Crystal, Space group, Functional, ΔHf [eV per atom]
NaLiZnSe2, I-4m2, r2SCAN, -1.11
lithium lutetium aluminum carbide Li2LuAlC2, #156, r²SCAN+rVV10, -0.15
Sr-Pd-Ag compound SrPd2Ag3, #65, r2SCAN, -0.34
CsGaI3, P-3m1, r²SCAN+rVV10, -1.09
V3CP, #63, r2SCAN, -0.79
calcium hafnium hydride CaHfH4, #166, r2SCAN, -0.58
cesium rubidium sodium hydride CsRb3NaH5, #160, r²SCAN+rVV10, -0.24
fcc LaH3, -, r2SCAN, -0.67
silver osmium oxide Ag13OsO6, #226, r2SCAN, -0.33
potassium tin sulfide KSnS, #164, r²SCAN+rVV10, -0.80
strontium nickel cobalt oxide SrNiCo2O6, #162, r²SCAN+U, -1.57
beryllium arsenide Be3As2, #51, r2SCAN, -0.10